crystal, system, theory, remark, result
W(110) (clean surface), "reaction MoCl5 → MoCl4* + Cl* at a full inhibitor layer of 1-hexyne (bound by BuCCH → C6H9* + ½ H2; 5.4 per nm²), less one molecule per cell,, 1.48 nm² cell, gas at 10 Pa", transition-state theory on optB88-vdW//r²SCAN+rVV10, "not checked against measurements; an unconfirmed saddle; other bonds change too; the inhibitors move aside, over an unknown barrier; the top may be a constrained point on the way into the layer; with estimated vibrations", common logarithm of the rate coefficient for the reverse process (per second) at 400 °C 11.3
Ru(0001) (clean surface), "reaction RuO4 → RuO3* + O* at a full inhibitor layer of acetylacetone (enol) (bound by Hacac → C5H7O2* + ½ H2; 2.5 per nm²), 1.57 nm² cell, gas at 10 Pa", transition-state theory on r²SCAN+rVV10, "not checked against measurements; the inhibitors move aside, over an unknown barrier; with estimated vibrations", common logarithm of the rate coefficient for the reverse process (per second) at 250 °C 2.5; log10 of the reactive uptake coefficient at 250 °C 0.0
bare Mo(110), "reaction MoO2Cl2 → MoOCl2* + O* at a full inhibitor layer of acetylacetone (enol) (bound by Hacac → C5H7O2* + ½ H2; 3.3 per nm²), 1.54 nm² cell, gas at 10 Pa", transition-state theory on r²SCAN+rVV10, "not checked against measurements; from a constrained structure, not a true saddle; the inhibitors move aside, over an unknown barrier; the top may be a constrained point on the way into the layer; with estimated vibrations", common logarithm of the rate coefficient for the reverse process (per second) at 400 °C 0.1